formula	space group	case	theory	EA [eV]
Mg₂ZnCl₆	C2/m	2D slab, 2 layers thick	PBE+D3(BJ)	3.1